Simulation summary

Q: What does r²SCAN+rVV10 give for InHf4S8 (R-3m)?
A: The E_f is -1.63 eV/atom.

Task: estimate the r²SCAN result for hexagonal calcium ruthenium nitride Ca3RuN3 (P63/m).
Answer: E_f -0.81 eV/atom

Q: What does r²SCAN+rVV10 give for orthorhombic I1 P21 Rb4 (Cmcm)?
A: The E_f is -0.36 eV/atom.

Task: estimate the r²SCAN result for Mn20Si12C (P2/m).
Answer: E_f -0.36 eV/atom

Q: What does r²SCAN give for orthorhombic intermetallic Ba2AgZn2Al (Ibam)?
A: The E_f is -0.22 eV/atom.

Task: estimate the r²SCAN result for tetragonal intermetallic TiTa2Au (P4mm).
Answer: E_f -0.14 eV/atom

Q: What does r²SCAN give for Zr6RuRh5 (Cmmm)?
A: The E_f is -0.78 eV/atom.

Q: What does r²SCAN give for rhombohedral magnesium titanium sulfide MgTi4S8 (R-3m)?
A: The E_f is -1.57 eV/atom.

Task: estimate the r²SCAN result for cubic erbium thulium fluoride ErTmF6 (Fm-3m).
Answer: E_f -4.45 eV/atom

Q: What does r²SCAN+rVV10 give for Na2Mn2VTe6 (C2/m)?
A: The E_f is -0.64 eV/atom.

Q: What does r²SCAN give for BiGaTeO6 (P-31c)?
A: The E_f is -1.49 eV/atom.

Q: What does r²SCAN give for Ag5CuSe4 (Immm)?
A: The E_f is -0.06 eV/atom.

Q: What does r²SCAN give for hexagonal As2 Mn3 Ni3 P1 (P-62m)?
A: The E_f is -0.48 eV/atom.

Task: estimate the r²SCAN result for orthorhombic intermetallic BaAg5Ga7 (Imm2).
Answer: E_f -0.11 eV/atom

Q: What does r²SCAN+U give for monoclinic rubidium strontium plutonium bromide Rb2SrPuBr6 (P21/c)?
A: The E_f is -2.10 eV/atom.

Task: estimate the r²SCAN result for monoclinic intermetallic Li2La3Pb4 (C2/m).
Answer: E_f -0.70 eV/atom